Simulation summary

compound & system & theory & remark & result \\
\hline
p(2×2) asymmetric-dimer reconstruction of clean Si(100) & Si atom (bonded to H and 3 C) of intact adsorbed SiHMe3, coverage 0.85 × 10¹⁴ cm⁻² & r2SCAN ΔSCF on r2SCAN+rVV10 geometries & not checked against measurements & initial-state part of the Si 2p3/2 shift (relative to Si bonded to H and 3 C in gaseous SiHMe3) 2.14 eV \\
pristine TiN(100) & Si atom (bonded to N and 3 C) of intact adsorbed trimethyl(pyrrolidino)silane, coverage 0.86 × 10¹⁴ cm⁻² & r2SCAN ΔSCF on r2SCAN+rVV10 geometries & not checked against measurements & initial-state part of the Si 2p3/2 shift (relative to Si bonded to N and 3 C in gaseous SiMe3(NC4H8), after adding the adsorbate-free surface's work function) 1.14 eV \\